| compound | case | method | remark | Fermi level above the 4H-SiC VBM at which charge states +2 and +1 have equal formation energy [eV] | thermodynamic charge-transition level ε(+2/+1) below the conduction-band minimum of 4H-SiC [eV] | thermodynamic charge-state transition energy (+2/+1) measured from the valence band top of amorphous SiO2 [eV] | thermodynamic transition level (+2/+1), energy below the conduction band minimum of amorphous SiO2 [eV] |
|---|---|---|---|---|---|---|---|
| interstitial C atom close to the interface between SiO2 and 4H-SiC(11-20) | 0.9 Å into the 4H-SiC from interface 1, bonded to 1 C + 2 Si at charge +2, bonded to 1 C + 3 Si at charge -2 | hybrid DFT (HSE06) | one site in one model; one charge is only metastable; the defect moves or rebonds away from this site; this method missed its lab check | -0.06 | 3.20 | 2.34 | 5.13 |